Simulation summary

bromine diffusion in the Rh lattice | r²SCAN (remark: this method missed its lab check) | substitutional Br energy relative to the most stable Br site there 0.00 eV | energy of the Br_Rh–V_Rh pair relative to the most stable Br state there 0.70 eV